Simulation summary

| formula | space group | case | theory | remark | result |
|---|---|---|---|---|---|
| clean Ge(001)-2×1, with its top layer of Si | - | reaction AsH3(g) → AsH2* + H* (dissociative adsorption) at the two atoms of one dimer (bare Si and bare Si), 2.56 nm² cell | RPBE//r2SCAN+rVV10 | r2SCAN+rVV10 missed its lab check on barriers | activation energy from the adsorbed state 0.50 eV; ETS relative to separated reactants 0.11 eV; activation energy for the back reaction 1.96 eV |
| the fifth transition state in the aqueous cleavage of the Si-N bond of Si(NH2)2F-NHSiH3 (a cluster model of silicon nitride) by HF2⁻ | - | 4 further explicit waters, etchant at 1 mol/L, associative path; at this point: H transfer | B3LYP-D4/C-PCM | - | Si–N_LG distance (LG: leaving group) 2.052 angstrom; modulus of the imaginary frequency ωi 908 cm⁻¹ |
| alpha-quartz SiO2 | - | Cu replacing Si, charge -1, spin 1, about C2 symmetry, nucleus: O with 1 Si at 1.59 Å and 1 Cu at 1.82 Å, 1.82 Å from the atom with the most spin, mean of 2 alike | PBEsol on HSE06 geometries | - | isotropic ¹⁷O HFCC -26.6 MHz; uniaxial hyperfine constant b of the oxygen-17 nucleus (A∥ = a + 2b) -16.5 MHz; ¹⁷O quadrupolar coupling constant CQ -5.49 MHz; N↑ − N↓ in the atom's Voronoi cell 0.264 electrons |
| free-standing (101) slab of polar orthorhombic (Pca21) ZrO2 with 8 cation layers | - | polarization along c, per 37 Å² cell: 3 H2O on each side, 1 H⁺ removed from the positive side and added to the negative side | one-shot HSE06 on r2SCAN+rVV10 orbitals and geometries | not checked against measurements | surface formation energy (mean of both faces, relative to the crystal and free H2O at 0 K) -0.03 J m-2; energy with respect to the bulk monoclinic (P21/c) phase and isolated H2O at 0 K 53.3 meV per cation; bulk energy difference ΔE, parent phase minus monoclinic (P21/c) phase 62.4 meV per cation; H2O adsorption energy per cell relative to the bare film (negative = favorable) -8.384 eV |
| Al in place of Hf paired with a vacancy of O at the 180° domain wall on (100) in polar orthorhombic (Pca21) HfO2 | - | with the tetragonal pattern kept and the polar layers in register, charge +1, defect at (0, 0, 0) and (0.25, -0.25, 0.25) of the non-polar parent's cell, 3-fold O site, one defect per 51 Å² of wall | LDA on r2SCAN+rVV10 geometries | not checked against measurements; uncorrected for its images' field, which can attract the wall | absolute energy difference between the two domains 0.716 eV |
| otherwise Cl-covered Si(001) with a (2×1) reconstruction | - | reaction H* + H* → H2(g) (recombinative desorption) at the two atoms of one dimer (Si-H and Si-H), periodic surface cell, 2.36 nm² | HSE06-D3(BJ)//r2SCAN+rVV10 | not checked against measurements | reaction energy ΔEr to the isolated products 2.25 eV; reaction energy with products still adsorbed 2.13 eV; desorption energy of the gas-phase product 0.12 eV |
| an isolated pair of neutral Ti and Cs atoms | - | lowest electronic state found, head-on collision, by centre-of-mass energy | scalar-relativistic MP2 | not checked against measurements; less sure, as one determinant describes the pair poorly | distance of closest approach r0 at E = 1 eV 2.542 angstrom |
| YAu2 | I4/mmm | r2SCAN structure | LAK + Boltzmann transport with a constant relaxation time | the same calculation in r2SCAN missed its lab check on Hall coefficients for a constant mean free path; the mean Hall coefficient's sign depends on the scattering that is assumed | low-field ordinary Hall constant at 295 K for a field applied along the a direction (positive if hole-like) -3.07 ×10⁻¹⁰ m³/C; normal Hall coefficient at 295 K in a weak magnetic field parallel to c (negative for n-type conduction) 0.920 ×10⁻¹⁰ m³/C; directionally averaged low-field Hall coefficient R0 at T = 295 K -1.74 ×10⁻¹⁰ m³/C |
| decomposition of adsorbed CH3NH2 to adsorbed CH3 and adsorbed NH2 on the Rh(111) surface | - | - | harmonic transition-state theory on optB88-vdW//rev-vdW-DF2 | the same calculation in rev-vdW-DF2 missed its lab check on barriers | log10 kf(200 °C) in s⁻¹ -7.7; log10 kf(300 °C) in s⁻¹ -4.0; log10 kf(400 °C) in s⁻¹ -1.5; log10 of the reverse reaction rate per site in s⁻¹ at unit coverages and 300 °C -2.7; reactive sticking coefficient at 300 °C (log10) -9.4 |
| amorphous oxide with a metal composition of In:Ga:Zn = 3:1:2 | - | O atom (of a hydroxyl; neighbours In at 2.12 Å (which has 5 O), In at 2.14 Å (5 O); H at 0.981 Å; 0.98 Å from the defect) at interstitial H (charge +1; as a hydroxyl; nearest metals In at 2.6 Å, In at 2.7 Å, In at 2.7 Å, Zn at 2.9 Å and Ga at 3.0 Å) | DFT-r2SCAN | not checked against measurements; a learned potential made the glass; the structure isn't a minimum in HSE06; without the cell's charged background, about 0.2 eV higher per unit of positive charge; with the core hole its sign may differ | initial-state contribution to the O 1s binding energy shift from the average over O atoms in the defect-free film 0.70 eV; ΔEB(O 1s, initial state) with respect to the same site in the defect-free cell 0.69 eV |
| dissociation of adsorbed MoO2F2 into adsorbed MoO2F and F on H-precovered Mo(110) (10.7 H atoms per nm²) | - | cell cross-section 1.12 nm^2 | harmonic transition-state theory on optB88-vdW//rev-vdW-DF2 | the same calculation in rev-vdW-DF2 missed its lab check on clean surfaces' barriers; may be too fast, as any rise to the separated fragments isn't counted | log10 kf(200 °C) in s⁻¹ 8.9; log10 kf(300 °C) in s⁻¹ 9.7; log10 kf(400 °C) in s⁻¹ 10.2; log10 of the reactive sticking coefficient at 300 °C, neglecting site blocking by the layer 0.0 |
| rearranged OH-terminated amorphous Al2O3 with 0.9 OH/nm² replaced by Br | - | reaction OH(surface) + 1/2 Br2(g) → Br(surface) + 1/2 O2(g) + 1/2 H2(g), 1.11 nm^2 surface supercell | RPBE//r2SCAN+rVV10 | not checked against measurements; one patch of a glass that a learned potential made | average reaction energy from zero to this coverage 1.63 eV |
| BaTiO3 (perovskite, 8 f.u. cell, 5 Ca in place of Ba) | - | one quasi-random cell, stress-free, space group Pmm2 | r2SCAN+rVV10 | not checked against measurements | CN_eff(Ca) 8.7; largest deviation of Ca from its ideal lattice site 0.56 angstrom; avg. bond distance for Ti 1.931 angstrom; shortest Ti–X bond (X = any bonded atom) 1.805 angstrom; CN_eff(Ti) 5.3; largest deviation of Ti from its ideal lattice site 0.25 angstrom |
| antipolar Pbca-ZrO2 with 6.25% of the host cations replaced by barium and 3.12% of the oxygen sites left vacant to compensate | - | fully relaxed, single Zr30Ba2O62 SQS | DFT-PBEsol | not checked against measurements | shortest edge length of the pseudo-cubic unit cell 5.023 angstrom; middle pseudocubic lattice parameter 5.137 angstrom; longest pseudocubic lattice parameter 5.290 angstrom |
| Ta in place of one Si atom 0.6 Å below the Co/Si-terminated CoSi(100) surface | - | - | BEEF-vdW on rescaled rev-vdW-DF2 geometries | the same calculation in rev-vdW-DF2 missed its lab check on pure metals; the clean slab may be magnetic | ΔE_sub (Ta from Ta(s), Si to Si(s)) 0.88 eV |
| unimolecular gas-phase decomposition of Se(NCO)2 to Se(NCO) + NCO | - | - | PBE0-D3(BJ)//ωB97X-D3(BJ) | not checked against measurements | ΔE_diss(0 K) 2.48 eV |
| gaseous IrH(CO)4⁺ | - | doublet, cation of: tetracarbonylhydridoiridium | ωB97X-D3(BJ) | - | ZPVE 1.138 eV |
| gas-phase dissociative electron attachment e⁻ + InH2(SMe) → InH(SMe)⁻ + H | - | - | ωB97M-V//ωB97X-D3(BJ) | not checked against measurements | thermochemical onset at 0 K 1.08 eV |
| clean TiN(100) surface | - | reaction C5H4N* + H2 → pyridine + H* at a full inhibitor layer of pyridine (bound by pyridine → C5H4N* + ½ H2; 4.5 per nm²), simulation cell cross-section 1.78 nm² | RPBE//r2SCAN+rVV10 | r2SCAN+rVV10 missed its lab check on layers' densities and losses | activation barrier from the adsorbed state 0.62 eV; ETS relative to the separated reactants 0.88 eV; reaction energy from the separated reactants to the adsorbed products -0.12 eV; reaction energy between isolated reactants and isolated products -0.76 eV; E_des of the gaseous product -0.65 eV |
| gaseous SiMe2(NHtBu) | - | name: (tert-butylamido)dimethylsilicon | binary-encounter-Bethe (BEB) theory on Hartree-Fock orbitals with an ωB97M-V threshold | not checked against measurements | peak total electron-impact ionisation cross-section 22.0 Å²; E(σ_max) for electron-impact ionization 72 eV |
| bare tungsten(110) | - | reaction [C6H13S]* + HfCl4 → Cl* + [C6H13S]HfCl3 at a full inhibitor layer of hexanethiol (bound by HexSH → C6H13S* + ½ H2; 6.1 per nm²), simulation cell cross-section 1.48 nm² | r2SCAN+rVV10 | not checked against measurements; a higher saddle may lie on the way; an unconfirmed saddle | ETS relative to the separated reactants 1.91 eV; activation barrier from the adsorbed state 2.19 eV |
| gas-phase reaction Ta(NtBu)(NH2)3 → Ta(NtBu)(NH2)2 + NH2 | - | - | a collision-limit estimate on ωB97M-V//PBE0-D3(BJ) | not checked against measurements | common logarithm of an upper bound on the high-pressure-limit rate constant in s⁻¹ at 200 °C -28.1; common logarithm of an upper bound on the high-pressure-limit rate constant in s⁻¹ at 300 °C -19.9; common logarithm of an upper bound on the high-pressure-limit rate constant in s⁻¹ at 400 °C -14.2 |
| NH2 adsorbed on amorphous Si2N2O with 1.7 NH2, 3.4 OH and 3.4 NH per nm² | - | associative (non-dissociative) adsorption at 0.85 nm⁻² | rev-vdW-DF2//r2SCAN+rVV10 | not checked against measurements; one small patch, and a learned potential made the glass; the surface is metastable, as it has a lower form; a bond of the surface opens | adsorption energy, negative when adsorption is favourable -1.47 eV |
| adsorbate-free anatase TiO2(101) | - | ordered monolayer of the sulfonic acid C4H10O3S (R-SO3H → RSO3* + H*, R = butyl, H* on a surface anion), 1-molecule cell, 2.58 molecules/nm² | BEEF-vdW on rev-vdW-DF2 geometries | not checked against measurements | SAM formation energy per molecule vs the unfunctionalized surface and gas-phase precursor (negative if exothermic) -1.60 eV |